At the r2SCAN with HSE06 band edges level, an oxygen vacancy in K3Ge(OH)S3·H2O in #2 (2i site at (0.46, 0.51, 0.21), in equilibrium with the host's decomposition products) (remark: further charges may be stable) shows a defect formation energy at the valence band maximum (q = +2) of -1.11 eV, a defect formation energy at the valence band maximum (q = +1) of 0.94 eV and a defect formation energy at the valence band maximum (q = 0) of 1.24 eV. According to r2SCAN with HSE06 band edges, Si on Mg's site in olivine-type Mg2SiS4 in Pnma (site 4a at 0 0 0, in the growth that favours it most) has a defect formation energy at the valence band maximum (q = +2) of -1.75 eV, a defect formation energy at the valence band maximum (q = +1) of -0.11 eV, a defect formation energy at the valence band maximum (q = 0) of 1.84 eV, a defect formation energy at the valence band maximum (q = -1) of 6.12 eV and a defect formation energy at the valence band maximum (q = -2) of 10.21 eV. At the r2SCAN with HSE06 band edges level, a silver-on-copper antisite defect in AgCu2PS4 in #121 (at the allowed chemical potentials that minimize its formation energy) shows a defect formation energy at the valence band maximum (q = 0) of 0.17 eV, a defect formation energy at the valence band maximum (q = -1) of 3.04 eV and a defect formation energy at the valence band maximum (q = -2) of 5.34 eV. At the r2SCAN with HSE06 band edges level, gallium substituting for silicon in osmium sesquisilicide in #60 (Wyckoff 8d, x = 0.13, y = 0.4, z = 0.4, optimal growth conditions for forming this defect) shows a defect formation energy at the valence band maximum (q = 0) of 0.87 eV and a defect formation energy at the valence band maximum (q = -1) of 0.87 eV. At the r2SCAN with HSE06 band edges level, zirconium substituting for scandium in scandium trifluoride in #221 (at the allowed chemical potentials that minimize its formation energy) shows a defect formation energy at the valence band maximum (q = +1) of -6.78 eV and a defect formation energy at the valence band maximum (q = 0) of 0.90 eV. At the r2SCAN with HSE06 band edges level, fluorine substituting for oxygen in Lu4Zr3O12 in #1 (lattice site 1a (0.07 0.6 0.9), growth environment most favourable for its incorporation) shows a defect formation energy at the valence band maximum (q = +1) of -3.96 eV, a defect formation energy at the valence band maximum (q = 0) of 0.66 eV and a defect formation energy at the valence band maximum (q = -1) of 6.01 eV. According to r2SCAN with HSE06 band edges, carbon substituting for oxygen in y-yttrium pyrosilicate (crystallographic site 2e at (0.99, 0.25, 0.34), synthesis conditions most favoring the defect) (remark: further charges may be stable) has a defect formation energy at the valence band maximum (q = -2) of 12.43 eV. According to r2SCAN+rVV10 with HSE06 band edges, fluorine substituting for sulfur in RbDyS2 in #166 (at the allowed chemical potentials that minimize its formation energy) has a defect formation energy at the valence band maximum (q = +1) of -1.87 eV and a defect formation energy at the valence band maximum (q = 0) of 1.26 eV. According to r2SCAN+rVV10 with HSE06 band edges, a zinc-on-magnesium antisite defect in ordered Mg0.5Zn0.5Se in #156 (at the allowed chemical potentials that minimize its formation energy) has a defect formation energy at the valence band maximum (q = 0) of -0.05 eV. At the r2SCAN with HSE06 band edges level, Sr vacancy in Ruddlesden-Popper Sr2HfO4 in I4/mmm (in the growth that favours it most) (remark: further charges may be stable; The perfect crystal gains by a distortion that a defect or a carrier set off in another calculation, so it is probably unstable at 0 K, and these numbers are for the undistorted form) shows a defect formation energy at the valence band maximum (q = +2) of 2.51 eV, a defect formation energy at the valence band maximum (q = 0) of 3.05 eV, a defect formation energy at the valence band maximum (q = -1) of 4.04 eV and a defect formation energy at the valence band maximum (q = -2) of 5.18 eV. According to r2SCAN with HSE06 band edges, zirconium substituting for lanthanum in monazite-type lanthanum vanadate (at the allowed chemical potentials that minimize its formation energy) (remark: further charges may be stable) has a defect formation energy at the valence band maximum (q = +1) of -1.95 eV and a defect formation energy at the valence band maximum (q = 0) of 1.98 eV. According to r2SCAN with HSE06 band edges, Sr on Ag's site in AgMg2GaS4 in I-42m (in the growth that favours it most) has a defect formation energy at the valence band maximum (q = +1) of -0.08 eV, a defect formation energy at the valence band maximum (q = 0) of 3.12 eV and a defect formation energy at the valence band maximum (q = -1) of 6.51 eV.